First-principles data

crystal; symmetry; case; method; remark; result
monoclinic V2MoSe6; #12; -; r2SCAN+SOC; -; "MAE density 0.069 MJ/m³; MCA energy 0.040 meV per magnetic atom"
monoclinic Nd2O2(O2); #12; p-type carriers; hybrid DFT (HSE06); -; "thermopower S with 1e+18 carriers/cm³ at 900 K 823 uV/K; thermopower S with 1e+19 carriers/cm³ at 900 K 624 uV/K; thermopower S with 1e+20 carriers/cm³ at 900 K 427 uV/K; thermopower S with 1e+21 carriers/cm³ at 900 K 237 uV/K"
orthorhombic Be2PN3; #36; point defect Si_N, Wyck. 4a, frac. coords. 0 0.35 0.86; r2SCAN with HSE06 band edges; further charges may be stable; "(+3/+1) charge transition level above the VBM 2.20 eV; (+3/+1) charge transition level below the CBM 4.13 eV"
orthorhombic NiAuSn2; #59; Au-197 Moessbauer spectrometry; DFT (r2SCAN); -; "Au quadrupole splitting 2.66 mm/s; zz component of the Au electric-field-gradient tensor in its principal axis system 25.1 ×10²¹ V/m²; (Vxx − Vyy)/Vzz at the Au site 0.08"
orthorhombic V2Co3Rh3; #47; -; DFT (r2SCAN); -; "Weiss temperature -516 K; spin wave stiffness D 1380 meV Å²; magnetic exchange stiffness (Aex) 19 pJ/m"
C36 Laves phase TaCo2; -; -; r2SCAN+SOC; -; "MAE density 1.68 MJ/m³; MCA energy 0.20 meV per magnetic atom; magnetocrystalline anisotropy field μ₀H_A 4.2 T; hardness parameter κ 1.46; theoretical (BH)_max 198 kJ/m³"
hexagonal Ba3MgIr2O9; #194; -; DFT (r2SCAN); -; "zz component of the Ir electric-field-gradient tensor in its principal axis system 20.2 ×10²¹ V/m²; (Vxx − Vyy)/Vzz at the Ir site 0.04"
Zn(0001) on top of Si3N4(10−10) (α-silicon nitride structure); -; -; r2SCAN+rVV10; this method failed its lab check; "ideal work of separation 1.47 J m⁻²; Wad (capped at 2γ_metal) 1.15 J m⁻²; Young's contact angle 0 °"